Simulation summary

Task: estimate the HSE06 ΔSCF on r²SCAN geometries result for an In atom (neighbours O at 2.11, 2.16, 2.17, 2.19 and 2.30 Å; nearest metal Zn at 3.09 Å) in amorphous InGaZnO$_{4}$ (pristine structure from quench run 7) (remark: not checked against measurements; a learned potential made the glass).
Answer: core-level In 3d binding-energy shift (relative to its element's mean in the defect-free film) 0.61 eV